## TiSSe in #186
PBEsol results
remark: doubtful
DOS near EF (about ±0.2 eV): 0.267 states/eV per atom

## PtGe in P213
LAK results
DOS near EF (about ±0.2 eV): 0.300 states/eV per atom